Computed values

N_O defect near the interface between amorphous HfO2 and the amorphous InGaZn4O7 beneath it, d = 4.0 Å from interface 2 into a-InGaZn4O7, first shell 1 Ga / 2 Zn by HISS (remark: one site in one model; the glass itself may hold the carrier; not converged with the cell's size; the same calculation in HSE06 missed its lab check) → defect level (+2/0) above E_V of a-InGaZn4O7 2.51 eV, defect level (0/-1) above E_V of a-InGaZn4O7 2.70 eV
an O vacancy with added N near the interface of amorphous Al2O3 on amorphous InGaZn4O7, 2.2 Å into the amorphous InGaZn4O7 from interface 1 by HISS (remark: one site in one model; a metastable level in HSE06; the defect moves or rebonds away from this site; includes a wider rearrangement of the stack; the same calculation in HSE06 missed its lab check) → defect level (+4/+3) above E_V of a-InGaZn4O7 2.40 eV